Simulation summary

Compound & Symmetry & Theory & Result \\
\hline
Ti₂CO₂ & I4̄m2 & BLYP & volume per atom 14 Å³/atom \\
CrMoO6 & P21/m & revTPSS & calculated VBM–CBM gap 1.4 eV \\